First-principles data

GaPu2 in P63/mmc
functional: r²SCAN
minimum anti-site pair energy: 1.15 eV

Ge2Te3 in C2/m
functional: r²SCAN+rVV10
average volume per atom: 35.3 Å3/atom

Cu3Ni7 in C2/m
functional: r²SCAN
crystallographic density D_x: 9.30 g cm⁻³
energy relative to competing phases: 55 meV atom⁻¹
E_coh: 4.37 eV/atom
density of states at the Fermi level: 0.78 per eV per atom

AlCaNaF6 in P-31c
functional: r²SCAN+U, scaled to measurement
E_em(Mn²⁺) from r²SCAN+U: 2.42 eV

ZnMn3O7 in R-3
functional: r²SCAN
remark: the magnetic order is undecided
magnetic moment per atom: 0.82 Bohr magnetons per atom

BiNiO4 in I41md
functional: r²SCAN+U
average volume per atom: 11.7 Å3/atom

In4HgSe3 in Pmn21
functional: r²SCAN+rVV10
remark: with most of the surface rearranged
elongation of the Wulff polyhedron: 1
ECS flatness: 1.027
weighted surface energy of the Wulff shape: 0.36 J m-2
E_f of a 5 nm nanoparticle: -0.282 eV/atom
ECS sphericity: 0.96

Ti2IrGa3 in P63/mmc
functional: r²SCAN
largest atomic magnetic moment: 0.49 μB
saturation magnetisation μ_0M_s: 0.00 T
abs(P(E_F)): 0.00 %
energy advantage of parallel spin alignment over the best alternative arrangement: -32 meV per magnetic atom

Sc5Te2(001) in Cmcm
functional: r²SCAN
vacuum work function: 3.26 eV

Ta2Ti3B6 in Cmmm
functional: r²SCAN
formation energy from the elements: -0.96 eV/atom

In2Sc3Te6 in C2/m, Cl(i) defect
functional: r²SCAN+rVV10
volume change on inserting one Cl atom: 64.9 Å³
net cell magnetic moment change ΔM for one added Cl atom: 0.00 μB

WSi15C16 in Cm
functional: r²SCAN
calculated band gap: 0.96 eV